Calculated properties

compound; system; theory; remark; result
polar Pca2₁ phase of ZrO2 with 6.25 cat.% Er and compensating vacancies on 1.56% of O sites; (111) film, ε_xx = ε_yy = 0%, single SQS cell (Zr30Er2O63), lowest unconstrained switching pathway found, 32 f.u. switched; r2SCAN+rVV10; 4f levels left out; "volume per cation at the transition state 34.18 Å³; calculated band-gap energy (at the transition state) 4.2 eV"
Al- and Ta-codoped o-Hf0.5Zr0.5O2 (Pca2₁), Al at 6.25% and Ta at 6.25% of the cation sublattice; (001) epitaxial film, biaxial strain of -2%, alloy modelled by one Hf14Zr14Al2Ta2O64 SQS, spatially uniform switching where the spacer layers turn polar and the polar layers turn into spacers; r2SCAN+rVV10; -; "volume per cation at the transition state 32.15 Å³; calculated band-gap energy (at the transition state) 4.2 eV"
tetragonal (P42/nmc) HfO2 with Y on 12.5% of the cation sites and W on 6.25% of the cation sites; stress-free, one quasi-random Hf26Y4W2O64 cell; r2SCAN+rVV10; the tetragonal cell is distorted, and is tetragonal only on average; unit-cell volume per cation site 33.70 Å³
antipolar orthorhombic (Pbca) Hf0.5Zr0.5O2 with Sr on 3.12% of the cation sites and compensating vacancies on 1.56% of the O sites; clamped to the polar phase's (001) plane at -2% biaxial strain, in its own lowest orientation, one quasi-random Zr16Hf15SrO63 cell; r2SCAN+rVV10; -; "unit-cell volume per cation site 33.57 Å³; average in-plane normal stress, (σ_1 + σ_2)/2, tension positive -0.1 GPa"
polar Pca2₁ phase of HfO2 with 12.5 cat.% La and compensating vacancies on 3.12% of O sites; (001) film, +2% biaxial strain, Hf28La4O62 SQS cell, homogeneous polarization switching via Pbcm with O crossing the cation planes; r2SCAN+rVV10; "the polar phase is strongly distorted; includes an atom's hop to another site"; "volume per cation at the transition state 34.86 Å³; calculated band-gap energy (at the transition state) 3.6 eV"
Ca-doped wurtzite ZnO with Ca on 25% of cation sites; (0001) film, ε_xx = ε_yy = -1%, single SQS cell (Zn36Ca12O48), lowest unconstrained switching pathway found, 48 f.u. switched; r2SCAN+rVV10; -; "volume per cation at the transition state 26.04 Å³; c/a ratio at the saddle point 1.618; calculated band-gap energy (at the transition state) 1.9 eV"
wurtzite AlN with Zn on 8.33% of the cation sites and Ti on 8.33% of the cation sites; (0001) film at -3% biaxial strain, one quasi-random Al40Zn4Ti4N48 cell, lowest unconstrained path found for polarization reversal in 48 formula units; r2SCAN+rVV10; -; "volume per cation at the transition state 20.92 Å³; c/a ratio at the saddle point 1.714; calculated band-gap energy (at the transition state) 1.7 eV"
Zn/Zr co-substituted wurtzite AlN with cation-site fractions of 16.7% Zn and 16.7% Zr; (0001) film, 0% biaxial strain, Al32Zn8Zr8N48 SQS cell, homogeneous polarization switching via the h-BN-like structure; r2SCAN+rVV10; -; "volume per cation at the transition state 20.85 Å³; c/a ratio at the saddle point 1.442; calculated band-gap energy (at the transition state) 1.1 eV"
(Sr, Ge) co-doped layered hexagonal GaN with 12.5% Sr and 12.5% Ge on the cation sites, layers held flat; stress-free, Ga36Sr6Ge6N48 SQS supercell, one configuration; r2SCAN+rVV10; -; "unit-cell volume per cation site 24.29 Å³; c/a ratio 1.393"
rock salt AlN with Mg on 37.5% of the cation sites and W on 12.5% of the cation sites; stress-free, one quasi-random Al24Mg18W6N48 cell; r2SCAN+rVV10; -; unit-cell volume per cation site 18.44 Å³
NaCl-type GaN with calcium substituting for 18.8% of the cations and charge-balancing vacancies at 6.25% of the nitrogen positions; stress-free, Ga39Ca9N45 SQS supercell, one configuration; r2SCAN+rVV10; -; unit-cell volume per cation site 21.66 Å³
polar orthorhombic (Pca21) ZrO2 with Al on 3.12% of the cation sites and V on 3.12% of the cation sites; stress-free, one quasi-random Zr30AlVO64 cell, uniform polarization reversal with oxygen crossing the cation planes, through Pbcm; r2SCAN+rVV10; -; "volume per cation at the transition state 32.71 Å³; calculated band-gap energy (at the transition state) 2.0 eV"
ZrO2 (Pca2₁); (101)-oriented film under +1% epitaxial (biaxial) strain, coherent switching in which polar and spacer layers interchange; r2SCAN+rVV10; another path to the same state is lower; "volume per cation at the transition state 36.06 Å³; calculated band-gap energy (at the transition state) 4.9 eV"
non-polar Pbcn phase of HfO2 with 3.12% of the cations replaced by Mg and 3.12% by Mo; stress-free, Hf30MgMoO64 SQS supercell, one configuration; r2SCAN+rVV10; -; unit-cell volume per cation site 36.24 Å³
Sr/Hf co-substituted wurtzite AlN with cation-site fractions of 4.17% Sr and 4.17% Hf; fully relaxed, one Al44Sr2Hf2N48 SQS, uniform switching through the layered hexagonal (P6_3/mmc) structure; r2SCAN+rVV10; -; "volume per cation at the transition state 20.62 Å³; c/a ratio at the saddle point 1.283; calculated band-gap energy (at the transition state) 3.0 eV"
antipolar Pbca-ZrO2 with 3.12% of the host cations replaced by germanium and 3.12% by tin; stress-free, Zr30GeSnO64 SQS supercell, one configuration; r2SCAN+rVV10; -; unit-cell volume per cation site 33.43 Å³